Crystal & Symmetry & Method & Remark & Formation energy per atom [eV/atom] & experimental value \\
\hline
MgBe2PN & C2/m & DFT-PBE & doubtful: it includes the strain energy of another functional's geometry & -0.56 & - \\
LaZrBr2 & R3m & PBE+D3(BJ) & - & -1.10 & - \\
ordered Zr0.5Ti0.5O2 & I4_1/a & DFT-PBE & doubtful: it includes the strain energy of another functional's geometry & -3.22 & ZrTiO4 (Pbcn): formation enthalpy = -2024.1 kJ/mol (298 K) \\
W2CoPtP2 & Pmn2_1 & DFT-PBE & - & -0.23 & - \\
Au2In3Sn & R-3m & DFT-PBEsol & - & -0.24 & - \\
In2CuIrSn2 & R-3m & DFT (LDA) & - & -0.13 & - \\
TiW3Al2C2 & P3m1 & PET-OMat-S (machine-learned potential) & - & -0.26 & - \\
InGa2Al2SbAs4 & Cm & SevenNet-l3i5 (machine-learned potential) & - & -0.32 & - \\